HSE06 hybrid DFT run on orthorhombic Hf₀.₅Zr₀.₅O₂(100) slab supported on non-crystalline Al₂O₃, Zr atom (bonded to 6 O at 2.01 to 2.16 Å; 1.6 Å into the orthorhombic Hf0.5Zr0.5O2 from the interface) in a stack (remark: one small model of the interface; the alloy is an ordered stand-in) finished: ground-state intrinsic atomic orbital charge q_IAO of Zr = 1.59 e
HSE06 hybrid DFT run on ZrO₂/SiO₂/Si(001), Zr atom (bonded to 7 O at 1.96 to 2.41 Å; 0.3 Å into the amorphous SiO2 from the SiO2/ZrO2 interface nearest the channel's lower face) in a stack (remark: one small model of the interface) finished: ground-state intrinsic atomic orbital charge q_IAO of Zr = 1.66 e